Simulation summary

Within r2SCAN+rVV10, the reaction [C2H3O2]* + MoO2Br2 → Br* + [C2H3O2]MoO2Br at a full inhibitor layer of acetic acid (bound by AcOH + OH* → C2H3O2* + H2O; 3.4 per nm²), less one molecule per cell, on a-SiO₂ with a surface OH coverage of 4.1 per nm² (1.45 nm² of surface per supercell) (remark: not checked against measurements; one patch of a glass that a learned potential made; the slab has a lower form) is found to have a transition-state energy referenced to the reactants at infinite separation of 1.05 eV, an activation energy from the adsorbed state of 1.89 eV, a reaction energy from the separated reactants to the adsorbed products of -0.25 eV and an overall reaction energy, separated reactants to separated products of 0.47 eV.